Computed values

Formula	Symmetry	System	Method	Result
Ge$_{3}$Sn	P$\bar{4}$m2	uniaxial strain ∥ [110]: +2.4%, transverse dimensions constant	TPSS	DOS within ~0.2 eV of E$_{F}$ 0.068 states/eV per atom; strain energy 4.062 meV atom⁻¹; stress along the uniaxial loading direction (positive for tension) 1.993 GPa
Si4C3Ge	Amm2	+2% uniaxial strain along [001]	r2SCAN meta-GGA	DOS within ~0.2 eV of E$_{F}$ 0.095 states/eV per atom; strain energy 3.857 meV atom⁻¹; stress along the uniaxial loading direction (positive for tension) 4.929 GPa
Cu3Sn	P-6m2	-	DFT-LDA	DOS within ~0.2 eV of E$_{F}$ 0.398 states/eV per atom; avg. Fermi velocity v$_{F}$ 7.777 10⁵ m/s
Pd$_{3}$NiGe$_{2}$Si$_{2}$	Pm	(001) in-plane biaxial strain of +2%, no out-of-plane cell relaxation	DFT (PBEsol)	DOS within ~0.2 eV of E$_{F}$ 0.268 states/eV per atom; strain energy 11.96 meV atom⁻¹; half-trace of the in-plane stress tensor (compression negative) 6.339 GPa
Fe$_{2}$CoAl	P4/mmm	+4.5% shear deformation between [110] and [001]	DFT (PBEsol)	DOS within ~0.2 eV of E$_{F}$ 0.928 states/eV per atom; avg. Fermi velocity v$_{F}$ 2.446 10⁵ m/s; spin polarization P close to the Fermi level -59.46 %; largest atomic spin magnetic moment 1.946 μB; strain energy 9.810 meV atom⁻¹; shear stress 6.198 GPa
Ti$_{2}$SiGe	Pmmm	uniaxial strain ∥ [100]: +1.6%, transverse dimensions constant	DFT-LDA	DOS within ~0.2 eV of E$_{F}$ 0.591 states/eV per atom
Hf$_{3}$TiN$_{4}$	Pm$\bar{3}$m	-	AM05	DOS within ~0.2 eV of E$_{F}$ 0.383 states/eV per atom
RuNi$_{2}$Ga	Fm$\bar{3}$m	-	WC	DOS within ~0.2 eV of E$_{F}$ 1.462 states/eV per atom; avg. Fermi velocity v$_{F}$ 1.561 10⁵ m/s; spin polarization P close to the Fermi level -43.43 %; largest atomic spin magnetic moment 0.628 μB
titanium hydride	Fm$\bar{3}$m	in the ZrH$_{2}$ lattice	DFT (PBE)	DOS within ~0.2 eV of E$_{F}$ 0.755 states/eV per atom; avg. Fermi velocity v$_{F}$ 1.609 10⁵ m/s; C$_{11}$ 51.95 GPa; C$_{12}$ 40.57 GPa; C$_{44}$ -13.06 GPa
VWN$_{2}$	Pmn2$_{1}$	ε$_{biax}$ = +3% in the (001) plane	DFT (PBEsol)	DOS within ~0.2 eV of E$_{F}$ 0.636 states/eV per atom; strain energy 16.95 meV atom⁻¹; half-trace of the in-plane stress tensor (compression negative) 7.725 GPa
Sn$_{3}$SiGe$_{4}$	P3m1	-	r²SCAN+SOC	DOS within ~0.2 eV of E$_{F}$ 0.156 states/eV per atom
BaSrRu$_{2}$O$_{6}$	Amm2	uniaxial strain ∥ [100]: +3%, transverse dimensions constant	DFT (PBE)	DOS within ~0.2 eV of E$_{F}$ 0.691 states/eV per atom; largest atomic spin magnetic moment 0.000 μB; strain energy 9.908 meV atom⁻¹; stress along the uniaxial loading direction (positive for tension) 8.398 GPa
VNbTa$_{2}$Si$_{2}$	Amm2	pressurized to 6 GPa	rSCAN	DOS within ~0.2 eV of E$_{F}$ 0.509 states/eV per atom
Fe6CoPt	P4/mmm	+1% biaxial strain in the (001) plane, other dimensions held	DFT (PBE)	DOS within ~0.2 eV of E$_{F}$ 0.600 states/eV per atom; spin polarization P close to the Fermi level -39.11 %; largest atomic spin magnetic moment 2.772 μB
fluorite-type Al$_{2}$Cu	Fm$\bar{3}$m	-	r2SCAN meta-GGA	DOS within ~0.2 eV of E$_{F}$ 0.273 states/eV per atom; avg. Fermi velocity v$_{F}$ 11.86 10⁵ m/s
TiTaNb2Rh4	Amm2	-	DFT (PBEsol)	DOS within ~0.2 eV of E$_{F}$ 0.471 states/eV per atom